DFT results

When Rb2LiLaBr6 (space group Fm-3m) is calculated with HSE, the theoretical energy gap is 5.33 eV.

We ran HSE on Bi3OF7 (space group Cm) and found that its net magnetization is 0.00 μ_B/atom.

When Ge2SeS (space group P21/m) is calculated with HSE06+D3, the net magnetization is 0.00 μ_B/atom.

When LiLa2OsO6 (space group P21/c) is calculated with r²SCAN, the average volume per atom is 12.4 A^3/atom.

We ran optB86b-vdW on BaSb2 (space group P21/m) and found that its ρ is 6.09 g/cm^3, its energy relative to competing phases is -26 meV per atom and its total density of states (TDOS) at EF is 0.13 per eV per atom.

When BaMgPd (space group Pnma) is calculated with GGA-PBE, the formation energy from the elements is -0.50 eV atom⁻¹.

We ran an optimally tuned hybrid (PBE-based) on NaBaAs (space group P-62m) and found that its optimally tuned short-range exact-exchange fraction is 28.3 % and its WF spread Ω for the orbital used to tune the hybrid is 4.04 Å².

When Ba4Cu3MnO8 (space group P42/mmc) is calculated with r2SCAN+U, the formation energy from the elements is -2.09 eV atom⁻¹.

When RbRuO4 (space group Pnma) is calculated with r²SCAN, the ρ is 3.87 g/cm^3, the energy relative to competing phases is -11 meV per atom and the cohesive energy is 4.29 eV atom⁻¹.

We ran r²SCAN on Ni3CdB (space group Pm-3m) and found that its net magnetization is 0.00 μ_B/atom.

When LaNiSn3 (space group I4mm) is calculated with r²SCAN, the average volume per atom is 24.1 A^3/atom.

We ran r2SCAN+rVV10 on RbLi2Bi (space group Fm-3m) and found that its average volume per atom is 26.4 A^3/atom.

We ran r²SCAN on ZrCu4P3 (space group R-3m) and found that its average volume per atom is 14.7 A^3/atom.

When K3SiCl6 (space group P-1) is calculated with r2SCAN+rVV10, the ρ is 1.89 g/cm^3, the energy relative to competing phases is 52 meV per atom and the cohesive energy is 3.43 eV atom⁻¹.

When Cs2MnAuCl6 (space group I4/mmm) is calculated with GGA-PBE, the formation energy from the elements is -1.32 eV atom⁻¹.

We ran r²SCAN on EuThB4C4 (space group P4/m) and found that its B0 is 176 GPa.

When Ca5Sn3H (space group I4/mcm) is calculated with r2SCAN+rVV10, the theoretical energy gap is 0.00 eV.

When TlBa4Cu3O8 (space group P4/mnc) is calculated with r²SCAN, the average volume per atom is 16.7 A^3/atom.

We ran r2SCAN+U on Ni3V2O6 (space group P-1) and found that its average volume per atom is 9.9 A^3/atom.

We ran a fit to the RPA's screening (on r2SCAN's bands) on LiAlSiS4 (space group I-4) and found that its screening parameter is 1.23 Å⁻¹.

When YFe3NiB (space group P6/mmm) is calculated with r²SCAN, the max. atomic moment is 2.51 μB, the saturation magnetic polarisation Js is 0.00 T, the absolute spin polarisation at the Fermi level is 0.0 % and the lowest energy among non-FM spin configurations, referenced to FM is -11 meV per magnetic atom.

When RbMnO2 (space group Pnma) is calculated with r²SCAN, the average volume per atom is 17.5 A^3/atom.

We ran GGA-PBE on HfMnP (space group Pnma) and found that its average volume per atom is 14.3 A^3/atom.

We ran HSE on NaBiF4 (space group P3) and found that its theoretical smallest direct band-gap energy Eg,dir is 6.68 eV.

When LiTlF4 (space group I41/a) is calculated with r2SCAN+U, the average volume per atom is 11.8 A^3/atom.

We ran r²SCAN on Cs2KBiF6 (space group Fm-3m) and found that its ρ is 4.73 g/cm^3, its energy relative to competing phases is 5 meV per atom and its cohesive energy is 3.83 eV atom⁻¹.

We ran HSE on Li2AgP (space group P63/mmc) and found that its average volume per atom is 15.6 A^3/atom.

When Fe5Pd3B (space group Pm) is calculated with r²SCAN, the net magnetization is 0.00 μ_B/atom.

We ran r2SCAN+rVV10 on NiMn4O8 (space group R-3m) and found that its formation energy from the elements is -1.91 eV atom⁻¹.

We ran r²SCAN on EuLu2O4 (space group Cmcm) and found that its formation energy from the elements is -3.60 eV atom⁻¹.

When orthorhombic Ag2CrO4 is calculated with HSE, the theoretical smallest direct band-gap energy Eg,dir is 2.55 eV.

When ZnP2O6 (space group I-42m) (spin polarisation off) is calculated with r²SCAN, the ρ is 2.21 g/cm^3 and the cohesive energy is 5.00 eV atom⁻¹. In the lab, ZnP2O6 (amorphous) shows a density of 2.88 g/cm³ (melt-quenched glass).